Task: estimate the HSE06 result for Ca on Mg's site in MgO [Fm-3m] (remark: this charge state isn't settled).
Answer: nearest-neighbour Ca–O distance, charge state 0 2.21 Å and Δr(Ca) from the lattice site, q = 0 0.00 Å

Task: estimate the r2SCAN result for a calcium atom occupying a titanium lattice site in rutile (titanium(IV) oxide).
Answer: nearest-neighbour Ca–O distance, charge state 0 2.13 Å, Δr(Ca) from the lattice site, q = 0 0.44 Å, nearest-neighbour Ca–O distance, charge state -2 2.17 Å and Δr(Ca) from the lattice site, q = -2 0.02 Å

Task: estimate the HSE06 result for a calcium atom occupying a hafnium lattice site in HfO2 (hafnium(IV) oxide) [P42/nmc].
Answer: nearest-neighbour Ca–O distance, charge state 0 2.24 Å, Δr(Ca) from the lattice site, q = 0 0.05 Å, nearest-neighbour Ca–O distance, charge state -2 2.28 Å and Δr(Ca) from the lattice site, q = -2 0.02 Å